With r2SCAN meta-GGA, we obtain for Ti migration by the vacancy mechanism in NbAl3 (I4/mmm) (on Al's site, paired with a vacancy of Al, rich limits set by the pure elements or spontaneous vacancies, ignoring other compounds) (remark: this method missed its lab check; an upper bound; diffusion in real samples may be far faster) an activation energy for diffusion including vacancy formation in the niobium-rich limit of 2.99 eV and an activation energy for diffusion including vacancy formation in the aluminum-rich limit of 3.63 eV.